DFT results

LDA predicts that a sheet of PdPtSTe [R3m] (1 layer) (remark: doubtful) has an electron work function of 5.91 eV. PBEsol gives a (010) slab of Al2GaSb3 [Imm2, #44] (6.5 Å thick layer) an electron work function of 4.81 eV. LDA predicts that a (001) slab of MoW2Si6 [C222, #21] (6.6 Å thick layer) has an electron work function of 4.56 eV. PBE predicts that the (100) surface of Ti4CN [I-4m2] (4.2 Å film) has an electron work function of 3.04 eV. LDA predicts that the (010) surface of HfWO4 [Cmmm] (10.5 Å film) has an electron work function of 3.70 eV. LDA predicts that a (101) film of RuNi (about 8 Å thick ({111} on the underlying cubic axes), with Al for the outermost Ni) has an electron work function of 5.01 eV. r2SCAN gives a (001) slab of Al9Nb2Ta [Immm, #71] (5.7 Å thick layer) an electron work function of 4.43 eV. PBE gives a (111) slab of fluorite-type In2Pt (3.7 Å thick layer) an electron work function of 3.83 eV.